Simulation summary

| formula | symmetry | method | calculated density [g/cm3] | decomposition energy (negative if stable) [meV/atom] | cohesive energy (E_coh) [eV/atom] |
|---|---|---|---|---|---|
| CaBi2S4 | R-3m | r²SCAN+rVV10 | 5.48 | 37 | 3.78 |